According to PBEsol ΔSCF on r2SCAN+rVV10 geometries, a surface Al atom (bonded to 6 O; 0.7 Å below the adsorbate-free surface's top heavy atom) beside the adsorbed product of the step SiMe3Cl → SiMe3* + Cl* on clean (0001) face of Al₂O₃ in the alpha phase (at a coverage of 0.73/nm²) (remark: its lab check passed, but had no case like this; its calibration, in a metal, may not carry over; the product may have lower forms) has an Al 2p3/2 core ionization energy (relative to the vacuum level of the surface with no adsorbate, calibrated using one experimental peak) of 78.52 eV.